Computed values

CeK2Cl8 (C2/m) | r2SCAN+rVV10 | distance to the next valence band 0.10 eV
PdIr2Ca8 (Cm), 193Ir Mössbauer parameters | DFT-r2SCAN | isomer shift against Ir metal (Ir) 2.23 mm/s
ZnMg2P2 (P3m1) | DFT-r2SCAN | electrons per atom (filled shells, Zn 3d) 10 | band centre from the valence band top (filled shells, Zn 3d) -7.18 eV | electrons per atom (filled shells, P 3p) 4.9 | band centre from the valence band top (filled shells, P 3p) -2.58 eV
BiNi2BP2O10 (P21/m) | r2SCAN+U | distance to the next valence band of its spin 0.12 eV
GaFe6Ge (P4/mmm) | DFT-r2SCAN | reflectance (450 nm) 52 % | reflectance (550 nm) 66 % | reflectance (633 nm) 69 % | reflectance (650 nm) 68 %
RuAmSr2O6 (P2_1/c) | DFT-r2SCAN | magnetisation 0.25 T | spin polarisation at Fermi level 100 %
Cu2SeS (I-42d) | DFT-HSE06 | calculated band gap 0.0 eV
Ti3C2Sb (P6_3/mmc) | DFT-r2SCAN | states at the Fermi level per eV per atom of its element (Ti 3d) 0.60 | states at the Fermi level per eV per atom of its element (C 2p) 0.059 | states at the Fermi level per eV per atom of its element (Sb 5s) 0.028 | states at the Fermi level per eV per atom of its element (Sb 5p) 0.37